Simulation summary

Within HISS, an O vacancy near the interface of Al2O3 on cation-terminated In0.5Ga0.5As(001) (0.8 Å into the amorphous Al2O3 from interface 2, the lower cation-terminated (001) face of In0.5Ga0.5As against Al2O3, at a site bonded to 1 Al + 1 Ga + 1 In) (remark: one site in one model; includes a wider rearrangement of the stack; a lower structure may be missing; the same calculation in HSE06 missed its lab check) is found to have a Fermi level position above the In₀.₅Ga₀.₅As VBM where the stable charge state changes between +2 and 0 of 0.23 eV.